According to harmonic transition-state theory on r²SCAN+rVV10//rev-vdW-DF2, the reaction Ru(hfac)2(CO)2* → Ru(hfac)2(CO)* + CO* on Ru(0001) precovered with 5.0 O per nm² (1.59 nm² cell, hfac: hexafluoroacetylacetonate) (remark: the same calculation in rev-vdW-DF2 missed its lab check on clean surfaces' barriers; may be too fast, as any rise to the separated fragments isn't counted) has a log10 of the forward rate coefficient in s⁻¹ at 200 °C of 11.6, a log10 of the forward rate coefficient in s⁻¹ at 300 °C of 11.9 and a log10 of the forward rate coefficient in s⁻¹ at 400 °C of 12.0. At the LAK on r²SCAN geometries level, bulk BP (F-43m) in which 1.56% of the phosphorus sites are occupied by silicon (impurity density 6.7×10²⁰ cm⁻³) (periodically repeated neutral dopants, lattice constants fixed at the undoped r2SCAN values, no SOC) (remark: not checked against measurements) shows a depth of the Fermi level below the VBM of 0.217 eV and an E_CBM − EF of 1.908 eV. According to HSE06 hybrid DFT, the Ga_Mg–Na_Mg complex in MgO (charge -1, spin 1/2, about C2v symmetry, nucleus: Mg with 6 O at 2.05 to 2.11 Å, 4.24 Å from the atom with the most spin, mean of 2 alike) (remark: this charge is never the stable one; the isotropic part lacks core polarization) has an isotropic hyperfine constant a(²⁵Mg) of -7.10 MHz and a b(²⁵Mg) = (A∥ − a)/2 of -0.32 MHz. According to r²SCAN ΔSCF on r²SCAN+rVV10 geometries, a Si atom (in SiH; bonded to H, and to 3 Ir of the surface) of the adsorbed product of the step SiH3* → SiH2* + H* (earlier: SiH4 dissociates at its bond to H) on bare (111)-oriented iridium surface (coverage 0.98 × 10¹⁴ cm⁻²) (remark: its lab check passed, but had no case like this; one H had left the Si atom beforehand, which the equation doesn't show; the product may have lower forms) has a BE(Si 2p3/2) relative to the Fermi edge with single-line experimental calibration of 99.60 eV. At the r²SCAN+rVV10 level, a top Pd atom (originally bonded to 4 Cl) carrying 2 I (the surface has 2 Cl fewer) on (110)-oriented α-PdCl2 (1.55 nm^2 surface supercell) shows an atoms-in-molecules (AIM) Bader charge of Pd of 0.40 e, an overall QTAIM (Bader) charge of the ligands of 0.06 e, an outward shift of the Pd atom of 0.24 Å, a minimum bond length of the Pd atom to the surface of 2.34 Å and a remaining surface coordination of the Pd atom, ligands excluded of 2. According to r2SCAN meta-GGA, the C_O–V_O complex in m-HfO2 (O sites: CN = 4 to Hf, d_avg = 2.20 Å, and CN = 4 to Hf, d_avg = 2.20 Å, M = 1 μB (q = -1), 0 μB (q = -2), metastable at q = -1) (remark: the host also self-traps holes; such barriers missed their lab check, and real ones can be far lower) has a classical hole capture barrier at charge -2 from the configuration coordinate diagram of 2.49 eV and an Eb (Marcus), hole capture, q = -2 of 2.36 eV. According to DFT (PBEsol), randomly distributed Hf_Al substitutional defects in Al (Fm-3m) (N_defects/N_sites = 12.0/100) has a DOS at EF of 0.46 states/(eV atom). At the DD-PBE0 on HSE06 geometries level, Zn on In's site next to interstitial F in bixbyite In2O3 (Ia-3) (charge -1, spin 1/2, on the In site with 6 O at a mean 2.18 Å, about C1 symmetry, nucleus: O with 3 In at 2.11 to 2.17 Å and 1 Zn at 2.28 Å, 2.63 Å from the atom with the most spin) shows a ¹⁷O hyperfine coupling (Axx + Ayy + Azz)/3 of -18.7 MHz, an axial component of the ¹⁷O hyperfine tensor, (A∥ − A_iso)/2 of -12.9 MHz and a net spin within the atom's Voronoi cell of 0.073 electrons. According to one-shot HSE06 on r²SCAN+rVV10 orbitals and geometries, a freestanding (111)-oriented cubic fluorite CeO2 (Fm-3m) film 6 cation layers thick (1×2, bare, 1 Zr for Ce per cell (102 Å²), dopants in the middle layers of the film) (remark: not checked against measurements; the k-mesh can miss a band edge) has an ionisation energy I (mean of top and bottom faces) of 7.14 eV. According to HSE06-D3(BJ)//r²SCAN+rVV10, the reaction Al(CF3COO)* + F* + CF3COOH(g) → Al(CF3COO)2* + HF(g) at a top Al atom (originally bonded to 3 F and 3 O) on F-terminated α-Al2O3(0001) (10.2 F/nm²) (surface: rebuilt, cell area: 1.37 nm²) (remark: not checked against measurements; the surface has many rebuilt forms, and lower ones may exist) has a ligand uptake energy (negative = exothermic) of -0.29 eV. According to harmonic transition-state theory on r²SCAN+rVV10//rev-vdW-DF2, the reaction Al(hfac)(CH3)2* → Al(hfac)(CH3)* + CH3* on Rh(111) (hfac: hexafluoroacetylacetonate) (remark: the same calculation in rev-vdW-DF2 missed its lab check on barriers; the slab's lower magnetic state isn't used) has a log10(k_rev/s⁻¹) at 300 °C, per site at unit coverages of 6.9. According to rev-vdW-DF2, parallel bilayer CdBr2, AbC AbC → AbC BcA sliding (stacking sequence read from the bottom up, capital letters denote anions) (remark: not checked against measurements) has an a (constrained to the monolayer lattice constant aML) of 3.980 Å. According to HSE06 on r²SCAN geometries, a Zn atom (bonded to 4 O at 1.92 to 2.05 Å) in amorphous In-Ga-Zn oxide (In:Ga:Zn = 2:1:2) (defect-free, quenched sample 7) (remark: such values missed their lab check; a learned potential made the glass) has a zinc-67 quadrupolar coupling C_Q of 24.2 MHz. At the DD-PBE0 on r²SCAN+rVV10 geometries level, (P, Li) co-doped rutile TiO2 with 3 P and 1 Li on Ti sites in 16 formula units (lowest-energy configuration found, zero stress, space group P1) (remark: not checked against measurements; the rutile cell can't hold a distortion that may lower it) shows a calculated bandgap energy of 3.9 eV. At the r²SCAN+rVV10 level, a short-circuited Rh(111)/Hf0.5Zr0.5O2(111)/Rh(111) capacitor with the film in the ferroelectric Pca2_1 phase (6 cation planes thick, ordered alloy, fcc Rh strained to fit the film, abrupt single-domain model, polarization counted from cubic fluorite, with 1/2 O added and 1/2 H added for each outermost cation at its top interface) (remark: not checked against measurements; such voltages were far off in lab checks, mostly with the wrong sign) shows a Vbi at D = 0 (top electron barrier minus bottom) of 0.21 V. At the HSE06 on r²SCAN geometries level, an In atom (bonded to 6 O; 3.98 Å from the defect) at an O vacancy with one H 4.4 Å away (charge +1; as H on metal; the missing O was bonded to 1 In and 2 Ga; the metals nearest to the vacant site are Ga at 2.1 Å, Ga at 2.5 Å, In at 2.7 Å, In at 3.1 Å and Ga at 3.2 Å) in amorphous In-Ga oxide (In:Ga = 2:1) (remark: such values missed their lab check, which had only other elements; a learned potential made the glass) shows a ¹¹⁵In C_Q of 130 MHz. At the HSE06 ΔSCF on r²SCAN+rVV10 geometries level, a Si atom (in C5H16NSi, which has no bond to the surface; bonded to 3 C and N) of reacted SiMe3(NMe2) (turned into C5H16NSi (with H from the slab, with no bond to the surface)) on amorphous Ta2O5 surface with OH at an areal density of 4.7 nm⁻² (coverage 0.79 × 10¹⁴ cm⁻²) (remark: not checked against measurements; one small patch, and a learned potential made the glass; the surface is metastable, as it has a lower form; other products may be lower) shows a Si 2p3/2 core-level shift (CLS) referenced to Si with one N and 3 C neighbors in the free SiMe3(NMe2) molecule of 0.66 eV. At the r2SCAN meta-GGA level, a free-standing 1.1 nm thick (100) film of CuAl2 (I4/mcm) (11 atomic layers, both faces Al-terminated and cut 1.09 Å above the next Al layer, with 3.5 Cl atoms/nm² adsorbed in an ordered layer on the top face) (remark: partly reconstructed from the ideal cut) shows a geometry-optimised interlayer separation (layers 1 and 2 from the top) of 0.966 Å, a geometry-optimised interlayer separation (layers 2 and 3 from the top) of 0.775 Å and a geometry-optimised interlayer separation (layers 3 and 4 from the top) of 1.096 Å. At the r²SCAN+rVV10 level, the band of the antisymmetric C-H stretch of CH3 bonded to three Mo (one mode per cell) at the reacting site before the step Me* → CH2* + H* (earlier: Me is adsorbed alone) on Mo(110) with no preadsorbed species (supercell cross-section 1.1 nm²) shows a mean length of the bonds involved in the stretch of 1.121 Å and a longitudinal interatomic force constant (Cartesian IFC) of the bond of 23.5 eV/Å². At the LAK on r²SCAN geometries level, an O atom (neighbours Zn at 1.96 Å (which has 4 O), Zn at 1.97 Å (4 O), Zn at 2.02 Å (4 O), In at 2.15 Å (3 O); 3.09 Å from the defect) at an O vacancy holding one H (charge -1; as H on metal; the missing O was bonded to 2 In and 2 Zn; nearest metals Zn at 1.8 Å, Zn at 2.0 Å, In at 2.3 Å, In at 2.7 Å and Zn at 3.4 Å) in a-InZnO (In:Zn = 1:5) (remark: such values missed their lab check; a learned potential made the glass; it may ionize in a larger cell; metals trap two of the electrons, and in HSE06 such forms are almost never as stable as charge +1) shows an oxygen-17 quadrupolar coupling C_Q of 0.80 MHz and an asymmetry ηQ of the quadrupole coupling tensor of 0.67. According to r²SCAN on r²SCAN+rVV10 geometries, one Kr atom in MgSiO3 (amorphous) (guest in the most stable position of one cell, its centre 2.33 Å from the nearest atom of the empty glass, nearest guest–host pair Kr–O at 2.74 Å) (remark: not checked against measurements; a learned potential made the glass; bonds of the glass change) has a solution energy E_sol (gas-phase reference, negative = bound) of 1.09 eV. According to transition-state theory on r²SCAN+rVV10, the reaction O-VO(OiPr)2* + H2O → O-VO(OH)(OiPr)* + iPrOH (co-reactant's ligand exchange; following O-H* + VO(OiPr)3 → O-VO(OiPr)2* + iPrOH; the grafted V is bonded to one O of the surface) on OH-terminated α-cristobalite SiO2(101), 4.9 single SiOH/nm² (periodic surface cell, 1.63 nm²) (remark: this method missed its lab check on barriers; the products lie above the transition state; the reference surface relaxed to a lower form) has a log10 of the reaction rate per free site in s⁻¹ from the gas at 1 Torr and 100 °C of 1.7, a log10 of the reaction rate per free site in s⁻¹ from the gas at 1 Torr and 200 °C of 1.5, a log10 of the reaction rate per free site in s⁻¹ from the gas at 1 Torr and 300 °C of 1.3, a log10 of the reaction rate per free site in s⁻¹ from the gas at 1 Torr and 400 °C of 1.2, a log10 of the rate constant in s⁻¹ from the adsorbed state at 100 °C of 4.3 and a log10 of the rate constant in s⁻¹ from the adsorbed state at 200 °C of 5.7. At the PBEsol + Landauer transport level, substitutional Ni on the Al site of the Σ9(221)[1-10] symmetric tilt grain boundary in CsCl-type RuAl (solute concentration per unit boundary area: 1.25 nm⁻²) (remark: the same calculation in r2SCAN missed its lab check on pure metals' clean boundaries; may not be converged) shows an impurity-induced excess boundary resistance (resistance × area) of 0.124 fΩ m², an ASR (area-specific resistance) of 0.943 fΩ m², an average electron reflection coefficient of 56.5 % and an area-normalised Landauer conductance, G/A of 0.5991 ×10¹⁵ S/m². At the LC-ωPBE-D3(BJ)/SMD//B3LYP-D4 with no outer waters level, the aqueous conversion of [Ge(C4H5O5)(OH)3] (tetrahedral, singlet, ligand bound by 1 alcohol O, protonated at carboxyl O ×2) to [Ge(C4H4O5)(OH)2(H2O)2] (octahedral, singlet, ligand bound by 1 alcohol O and 1 carboxyl O, protonated at carboxyl O) (balanced by liquid water; ligand, in any protonation state: L-malate) (remark: not checked against measurements) shows a ΔG° at 25 °C of 22.3 kJ/mol. At the harmonic transition-state theory on RPBE//rev-vdW-DF2 level, the reaction AlH2(Cp)* → AlH2* + (Cp)* on Al-terminated Ni2Al3(10-11) (remark: an earlier saddle may be higher; no saddle was found on the path) shows a log10(k_rev/s⁻¹) at 300 °C, per site at unit coverages of 6.2 and a log10 of the fraction of gas-phase collisions with the surface that lead to reaction at 300 °C of 0.0. According to r²SCAN+rVV10, an unsupported 6-cation-layer (100) slab cleaved from ferroelectric o-Hf0.5Zr0.5O2 (Pca21) (1:1 replacement of O with NH on both faces, 1 per face per 26 Å² cell, Hf and Zr occupying alternate planes, polar along c) (remark: not checked against measurements; the bare film is only metastable; sensitive to the arrangement of H) has a change in ionization potential relative to the bare film (from the bulk VBM, averaged over both surfaces) of -1.05 eV. According to DD-PBE0 on HSE06 geometries, the Mg_Zr–Y_Zr complex in monoclinic ZrO2 (P21/c) (charge 0, spin 1/2, about C1 symmetry, nucleus: Y with 7 O at 2.17 to 2.40 Å, part of the defect, 3.23 Å from the atom with the most spin) has a net spin within the atom's Voronoi cell of 0.004 electrons. At the HSE06 hybrid DFT level, the C_N–Mg_B complex in cubic BN (most favourable atomic arrangement for each defect charge) (remark: not checked against measurements) shows a P_min (q = 0), lowest principal value of the elastic dipole tensor Pij (P > 0 for expansion) of 20.7 eV, a median of the three elastic dipole tensor eigenvalues for the defect with charge 0 (positive when the crystal tends to expand) of 30.6 eV and an elastic dipole tensor, max. principal value (q = 0, > 0 for expansion) of 30.6 eV. At the TASK on r²SCAN geometries level, BP (F-43m) with Te on 6.25% of the P sites (2.7×10²¹ cm⁻³) (periodic array of neutral dopants, at the undoped r2SCAN lattice, no spin-orbit coupling) (remark: the same calculation in HSE06 missed its lab check) shows a Fermi level with the valence band maximum set to zero of 1.883 eV, an electron optical effective mass of 0.418 mₑ and a Drude plasma frequency of 2.97 eV. At the r2SCAN meta-GGA level, the Si_Ga–V_As complex in CuAu-I ordered InGaAs2 (q = 0, mostly random alloy modeled by alternating In/Ga (001) layers) (remark: such values missed their lab check, which had only other elements; one k-point can split like atoms by about 0.3 eV) shows an initial-state In 3d core-level shift (CLS) in binding energy vs. pristine bulk, mean over 2 atoms 2.7 Å from the defect centre of 0.26 eV, a Ga 2p XPS binding energy shift from the pristine host (initial-state approximation, one atom 3.7 Å away from the defect center) of 0.52 eV, an initial-state Ga 2p core-level shift (CLS) in binding energy vs. pristine bulk, mean over 2 atoms 4.3 Å from the defect centre of 0.04 eV, an average initial-state In 3d core-level shift (CLS, binding-energy scale) from pristine bulk for 2 atoms in the shell 4.3 Å from the defect center, lower in value of the shell's 2 environments of -0.03 eV, an In 3d BE(defective) − BE(pristine), initial state only, single atom, higher-valued of 2 kinds of site at 4.3 Å from the defect centre of 0.14 eV and a Ga 2p XPS binding energy shift from the pristine host (initial-state approximation, one atom 5.3 Å away from the defect center) of -0.17 eV. At the r²SCAN with HSE06 band edges level, a Na dopant on a Sc site in cubic scandium oxide (8a site, 6-fold coordinated by O, average neighbour distance 2.12 Å, at the chemical potentials giving the lowest formation energy, μ_Na = -2.26 eV and μ_Sc = -8.01 eV referenced to the elements) (remark: not checked against measurements) shows an E_form at the VBM (q = +2) of 2.97 eV, an E_form at the VBM (q = +1) of 3.56 eV, an E_form at the VBM (q = 0) of 4.00 eV, an E_form at the VBM (q = -2) of 6.01 eV and a defect formation energy E^f for a mid-gap Fermi level of 0.32 eV. According to r2SCAN meta-GGA, Co substituting for C at the 90° Shockley partial in C (Fd-3m) (Burgers vector 1/6⟨112⟩, line along ⟨110⟩, glide plane (111), core structure: glide set, with the double-period reconstruction, one defect per 10.1 Å of line) (remark: this method missed its lab check in Si) has a segregation energy to the dislocation with EF at VBM + 0.01 eV, sign chosen so that positive means attraction of 2.01 eV and a segregation energy to the dislocation with EF at VBM + 3.88 eV, sign chosen so that positive means attraction of 5.05 eV.